the gas-phase reaction Zr(NEt2)4 + NH3 → Zr(NH2)(NEt2)3 + HNEt2 / PBE0-D3(BJ) (remark: not checked against measurements; the barrier from the reactants' complex may be much higher) / activation enthalpy at 298 K (one step, from separated reactants): 15.6 kJ/mol / activation entropy at 298 K and 1 bar (one step, from separated reactants): -179 J/(mol K)
gas-phase reaction Zn(C2H5)F → ZnHF + C2H4 / optB88-vdW//PBE0-D3(BJ) (remark: the same calculation in ωB97M-V missed its lab check on main-group barriers) / activation enthalpy at 298 K (one step): 223.7 kJ/mol
protolytic elimination of HI from SiH2I2 + HCOOH to form SiH2IOCHO in the gas phase / PW6B95-D3(BJ)//ωB97X-D3(BJ) (remark: the same calculation in ωB97M-V missed its lab check on activation energies) / activation enthalpy at 298 K (from separated reactants, singlet path): 61.6 kJ/mol
the gas-phase reaction ZnCl(OMe) → ZnHCl + HCHO / r2SCAN-D4//PBE0-D3(BJ) (remark: not checked against measurements) / activation enthalpy at 298 K (one step): 144.0 kJ/mol
gas-phase reaction Zr(vinyl)Cl3 → ZrHCl3 + C2H2 / ωB97M(2)//PBE0-D3(BJ) (remark: not checked against measurements; the saddle lies below the separated products) / activation enthalpy at 298 K (one step): 166.4 kJ/mol
the gas-phase reaction Al(dmap)(CH3)2 → Al(CH3N(CH3)CHCH(CH3)O)(CH3) + CH4, dmap: 1-dimethylamino-2-propoxide / r2SCAN-D4//PBE0-D3(BJ) (remark: the same calculation in ωB97M-V missed its lab check on main-group barriers) / activation enthalpy at 298 K (one step): 243.6 kJ/mol
gas-phase reaction InEt2(hmds) + NH3 → InEt2(NH2) + SiMe3(NHSiMe3), hmds: bis(trimethylsilyl)amido / PBE0-D3(BJ) (remark: not checked against measurements; the saddle lies below the separated products; the barrier from the reactants' complex may be much higher) / activation enthalpy at 298 K (one step, from separated reactants): -5.8 kJ/mol / activation entropy at 298 K and 1 bar (one step, from separated reactants): -173 J/(mol K)
gas-phase reaction Si(nPr)(OMe)3 → SiH(OMe)3 + propene / ωB97M(2)//PBE0-D3(BJ) (remark: not checked against measurements) / activation enthalpy at 298 K (one step): 326.2 kJ/mol